formula & symmetry & functional & bulk modulus [GPa] \\
\hline
TiCu₂ & P6/mmm & PET-OMAD-S (machine-learned potential) & 137 \\
ZrV₃B₄ & Pmm2 & PET-OMat-S (machine-learned potential) & 226 \\
LT-TiPtGe & - & r²SCAN & 168 \\
PdCu₂Sn₂ & P6̄m2 & HSE & 101 \\
CaCu₂O₄ & Pmna & GGA-PBEsol & 85 \\
Hf4Ga3Si5 & Cm & GGA-PBEsol & 132 \\
ZrV₃Ru₄ & Im3̄m & GGA-PBEsol & 239 \\
CaMgAsI & R3̄m & PET-OMat-S+D3(BJ) (machine-learned potential) & 28 \\
CaAg₂Te₂ & P3̄m1 & GGA-PBEsol & 51 \\
Mg₄CuSi & I422 & PET-OMat-S (machine-learned potential) & 53 \\
Na₂RaSiS₄ & I4̄2m & GGA-PBEsol & 36 \\
Ra₂LaAsO₆ & Fm3̄m & PET-MAD-S 1.6 (machine-learned potential) & 127 \\
In₂Ga₄AsP₃Sb₂ & C2 & PET-OMat-S+D3(BJ) (machine-learned potential) & 60 \\
ordered Ba₀.₅Ca₀.₅Au & P4/mmm & HSE & 39 \\
AlB₆N₄P₃ & R3m & MACE-MPA-0 (machine-learned potential) & 233 \\
Sc₂Zn₃Ge & R3̄m & HSE & 82 \\
ordered Rb₀.₈Na₀.₂H & R3̄m & HSE & 13 \\
VTi₂SiC₄ & P3m1 & GGA-PBEsol & 192 \\
CaCd₃F₄Cl₄ & Pm & HSE06+D3(BJ) & 31 \\
PtAl5 & C2/m & EAM (force field) & 111 \\
SnGePb4 & P3m1 & GGA-PBEsol & 35 \\
CaCu4In & F-43m & r²SCAN & 96 \\
HgZn3S2Se2 & Pm & SOGGA & 68 \\
KRhTe₂ & P3̄m1 & GGA-PBEsol & 46 \\
ZrSnSe₂Te₂ & C2/m & PET-MAD-S 1.6 (machine-learned potential) & 19 \\
Ca₂Au & I4/mmm & GGA-PBEsol & 33 \\
Zn₂GeSiN₄ & I4̄ & GGA-PBEsol & 196 \\
CaMg₂Te₃ & Immm & MACE-MPA-0 (machine-learned potential) & 41 \\
MgSn₃Se₄ & Cmmm & PET-OMat-S (machine-learned potential) & 49 \\
Ca2La4Sn2CN & I4/mmm & HSE12s & 68 \\
CdPb₃Se₄ & Pm3̄m & HSE & 53 \\
LaMnNbO₆ & P312 & GGA-PBEsol & 151 \\